Calculated properties

r2SCAN predicts that an O atom (bonded to 3 In and 1 Zn; 2.95 Å from the defect) at an O vacancy holding one H (charge -1; as H on metal; the missing O was bonded to 1 In, 1 Ga and 1 Zn; nearest metals Zn at 2.0 Å, In at 2.1 Å, Ga at 2.2 Å, Ga at 2.6 Å and Ga at 2.9 Å) in amorphous InGaZnO4 (remark: such values missed their lab check; a learned potential made the glass; it may ionize in a larger cell; metals trap two of the electrons, and in HSE06 such forms are almost never as stable as charge +1; the sign means little, as η is near 1) has a C_Q(¹⁷O) of -2.34 MHz and an asymmetry parameter of the nuclear quadrupole interaction of 0.94.

RPBE ΔSCF on r2SCAN+rVV10 geometries gives a surface Ru atom (bonded to 6 Al and 4 Ru, and to 3 C of the adsorbate; 0.1 Å above the adsorbate-free surface's top heavy atom) beside reacted hexafluorobutadiene (split into 3 × F (on Al and Ru) and C4F3 (on Al and Ru)) on pristine RuAl(110) (adsorbed at an areal density of 1.00/nm²) (remark: its lab check passed, but had no case like this; other products may be lower) a Ru 3d5/2 core-level shift with respect to the substrate line of 0.83 eV.

rev-vdW-DF2//r2SCAN+rVV10 predicts that tricarbonyl(trimethylenemethane)ruthenium adsorbed on a full inhibitor layer of pentanenitrile (bound by BuCN → C5H8N* + ½ H2; 2.5 per nm²) on Ru (0001), bare (supercell area of 1.57 nm²) (remark: not checked against measurements) has an energy change on adsorption of the intact molecule (negative if bound) of -0.61 eV.

LDA predicts that P21/c HfO2 (ε_xx = ε_yy = -2% referred to the polar phase's (111) plane, this phase's own lowest-energy orientation) (remark: not checked against measurements; the monoclinic phase is strongly distorted) has a shortest axis of the pseudocubic unit cell of 4.975 angstrom, an intermediate axis length of the pseudocubic unit cell of 5.100 angstrom and a longest pseudocubic lattice parameter of 5.292 angstrom.

a mean-field microkinetic model on RPBE//rev-vdW-DF2 (worse than guessing on published processes) predicts that thermal ALD of molybdenum films on Mo(110) from MoCl5, with Zn(C2H5)2 as the second reactant (doses: 10 Pa for 2 s then 100 Pa for 10 s, with 5 s purges) (remark: this model missed its lab check; no growth of Mo, with solid C favoured; that may be false, as this functional puts deposition too far uphill) has a net Mo growth per cycle at 400 °C of 0.00 atoms/nm².

r2SCAN+rVV10 gives the reaction Si3H8(g) + H* → Si2H5* + SiH4(g) (exchange with a surface group; the molecule's Si atom gives one of its own H atoms to the leaving group, and takes the surface's) at a surface Si atom on (111)-oriented Si surface capped with H atoms (simulation cell of area 1.15 nm²) (remark: not checked against measurements) an E_ads before reaction (negative = bound) of -0.28 eV, an overall reaction energy ΔE (isolated reactants → isolated products) of -0.36 eV, a reaction energy ΔE_r before product desorption, referenced to the separated reactants of -0.53 eV and a desorption energy of the gas-phase product of 0.17 eV.

r2SCAN (VASP) predicts that Mo on Al's site at the antiphase boundary on (111) in Al3Sc [Pm-3m] (with a shift of 1/2[1-10]) has a QTAIM charge of Mo in the site adjacent to the fault plane of -1.4 e, a d_min(Mo–Al) at the site closest to the fault plane of 2.776 angstrom, an off-center displacement of Mo at the site closest to the fault plane of 0.06 angstrom, a QTAIM charge of Mo at a site remote from the fault of -1.3 e, a distance from Mo to its nearest Al neighbor in the bulk-like region far from the fault of 2.796 angstrom and a Mo off-site displacement (far from the fault plane) of 0.00 angstrom.

HSE06-D3(BJ)//r2SCAN+rVV10 predicts that the reaction O-H* + HfCp2Cl2 → O-Hf(C5H5)Cl2* + CpH (HfCp2Cl2 = dichlorobis(cyclopentadienyl)hafnium) at a full inhibitor layer of (dimethylamino)trimethylsilane (bound by SiMe3(NMe2) + H* → SiC3H9* + C2H7N; 2.8 per nm²) on non-crystalline SiO2 with 4.1 surface OH groups per square nanometer (supercell area of 1.45 nm²) (remark: not checked against measurements; one patch of a glass that a learned potential made; the slab has a lower form) has an overall reaction energy, separated reactants to separated products of 0.80 eV.